Compound	Symmetry	Case	Theory	Calculated band gap [eV]
tetragonal ScZrGa	No. 107	-	OFR2	0.00
monoclinic ordered BaYAgSTe₀.₅Se₁.₅	No. 8	-	TASK	1.97
In2Ga2AlP5	I-4m2	on the lattice of In2Ga2AlAs5	SCAN0	2.25
monoclinic Rb₂H₂Te	No. 15	+0.8% (100) biaxial strain	r2SCAN+D3(BJ)-ATM	3.57
tetragonal HfAsBi	No. 129	-	TM	0.00
rhombohedral CdHg₆Se₅Te₂	No. 160	-	r2SCAN	0.00
rhombohedral ordered In₀.₇₅Ga₀.₂₅Se₀.₅S₀.₅	No. 160	at a pressure of 4.5 GPa	vdW-DF-cx	0.71
trigonal RbSnAs	No. 156	-	LC-ωPBE	4.61
monoclinic ordered BeHg₂Te₀.₅Se₂.₅	No. 8	-	HSE06	1.03
trigonal TaNb₃TiN₅	No. 156	-	r2SCAN	0.00
trigonal ordered SnS₀.₅Se₀.₅Te	No. 156	-	HSE06	0.00
monoclinic SrLaO₄	No. 8	+1.5% (100) biaxial strain	WC	0.00